{"formula": "Fe3CsTe3", "sg": "P-3, No. 147", "case": "double counting: fixed, bands: r2scan, kelvin: 600", "xc": "r2SCAN+DMFT at 600 K with a fixed double counting, paramagnetic, with an assumed rate for phonons", "resistivity at 600 K by DMFT [μΩ cm]": 641, "paramagnet's Seebeck coefficient at 600 K by DMFT [μV/K]": -10}
{"formula": "Fe3Se", "sg": "Pmmn, No. 59", "case": "double counting: fixed, bands: r2scan, kelvin: 600", "xc": "r2SCAN+DMFT at 600 K with a fixed double counting, paramagnetic, with an assumed rate for phonons", "resistivity at 600 K by DMFT [μΩ cm]": 178, "paramagnet's Seebeck coefficient at 600 K by DMFT [μV/K]": -1}
{"formula": "CaCoN", "sg": "P42/mmc", "case": "double counting: following, bands: r2scan, kelvin: 600", "xc": "r2SCAN+DMFT at 600 K, paramagnetic, with an assumed rate for phonons", "resistivity at 600 K by DMFT [μΩ cm]": 141, "Seebeck coefficient at 600 K by DMFT [μV/K]": 6}
{"formula": "Mn4GaAl5", "sg": "C2/m", "xc": "r2SCAN+DMFT at 600 K with a fixed double counting, paramagnetic, with an assumed rate for phonons", "resistivity at 600 K by DMFT [μΩ cm]": 195, "Seebeck coefficient at 600 K by DMFT [μV/K]": -4}